Calculated properties

With HSE06 on r²SCAN geometries, we obtain for an O atom (bonded to 3 In and 1 Zn; 2.59 Å from the defect) at interstitial H (charge -1; as a hydroxyl; nearest metals Ga at 2.3 Å, In at 2.4 Å, Zn at 2.7 Å, In at 2.7 Å and Zn at 2.8 Å) in amorphous mixed oxide of indium, gallium and zinc in the atomic proportions 2:1:2 (remark: such values missed their lab check; a learned potential made the glass; it may ionize in a larger cell; metals trap two of the electrons, and in HSE06 such forms are almost never as stable as charge +1) a nuclear quadrupole coupling constant C_Q of ¹⁷O of 2.31 MHz.